Calculated properties

revPBE+D3 run on α-potassium hydrogen difluoride (No. 140) finished: NAC-corrected ω_max at Γ = 1718 cm⁻¹
HSE06+D3 run on Nb2CAs MAX phase (P63/mmc) (remark: the same as without the splitting, since it is a metal in HSE06+D3) finished: NAC-corrected ω_max at Γ = 665 cm⁻¹
PBE0 run on zircon-type lutetium orthovanadate finished: NAC-corrected ω_max at Γ = 996 cm⁻¹
revPBE run on rock-salt rubidium bromide finished: NAC-corrected ω_max at Γ = 108 cm⁻¹, ω_LO(Γ) = 108 cm⁻¹; vs lab value: zone-centre LO phonon = 129 cm⁻¹